Computed values

Compound	Space group	System	Functional	Result
strontium lanthanum gallate	I4mm, No. 107	-	r2SCAN meta-GGA	volume 13.3 Å³ per atom
Ti3TaIr2O	Fd-3m	(211) surface	r2SCAN meta-GGA	E_surf 2.44 J/m2
KAcS2	R-3m	-	r2SCAN meta-GGA	K0 36 GPa
(001)-oriented CaB2C2 surface	I4/mcm, No. 140	-	r2SCAN meta-GGA	E_surf 1.39 J/m2
Ba4PdPt3Si4	P1, No. 1	-	r2SCAN meta-GGA	net magnetization 0.00 μB/atom
NiMnAl2O6	R3	-	r²SCAN+U	modulus of rigidity 135 GPa; tensile modulus 339 GPa
Cu24PbGe7	Imm2, No. 44	-	r2SCAN meta-GGA	formation energy per atom 0.05 eV/atom
PrScS3	Pnma, No. 62	-	r²SCAN+rVV10	K0 83 GPa